reaction AlH(acac)* → Al(acac)* + H* on Al-terminated NiAl(100), acac: acetylacetonate / optB88-vdW//rev-vdW-DF2 (remark: the same calculation in rev-vdW-DF2 missed its lab check) / reaction barrier measured from the adsorbed reactant 0.61 eV